Calculated properties

Task: estimate the r2SCAN result for a Ga atom (bonded to 4 O; 3.03 Å from the defect) (the lower in shift of 2 such) at an O vacancy (charge +2; the missing O was bonded to 1 In, 1 Ga and 1 Zn; nearest metals Zn at 2.3 Å, Zn at 2.8 Å, Ga at 3.0 Å, Ga at 3.0 Å and In at 3.2 Å) in a-InGaZnO4 obtained at a quenching rate of 3 K ps⁻¹ (remark: not checked against measurements; a learned potential made the glass; without the cell's charged background, about 0.2 eV higher per unit of positive charge; with the core hole its sign may differ).
Answer: initial-state Ga 1s core-level binding energy shift relative to the Ga average in the defect-free film -0.24 eV and defect-induced initial-state shift in the Ga 1s binding energy of the same atom -0.44 eV